Simulation summary

wurtzite AlN with 2.08% Ca on the cation sublattice and 2.08% O on the anion sublattice (σ = 0, single SQS configuration, Al₄₇CaN₄₇O) was studied in r²SCAN+rVV10, where its mean Z* of O normal to the c axis equals -2.18 e and its mean Born dynamical charge of O along [0001] or [001] (c axis) equals -2.45 e. Within r²SCAN+rVV10, (Na, Ga)-codoped w-ZnO with Na on 16.7% and Ga on 16.7% of cation sites (σ = 0, single SQS configuration, Zn₃₂Na₈Ga₈O₄₈) is found to have a mean Z* of O normal to the c axis of -1.99 e and a mean Born dynamical charge of O along [0001] or [001] (c axis) of -2.03 e. (Li, Y)-codoped w-ZnO with Li on 4.17% and Y on 4.17% of cation sites (σ = 0, single SQS configuration, Zn₄₄Li₂Y₂O₄₈) was studied in r²SCAN+rVV10, where its mean Z* of O normal to the c axis equals -2.08 e and its mean Born dynamical charge of O along [0001] or [001] (c axis) equals -2.13 e. wurtzite AlN with Be on 2.08% of the cation sites and O on 2.08% of the anion sites (stress-free, one quasi-random Al47BeN47O cell) was studied in r²SCAN+rVV10, where its mean Z* of O normal to the c axis equals -2.20 e and its mean Born dynamical charge of O along [0001] or [001] (c axis) equals -2.46 e.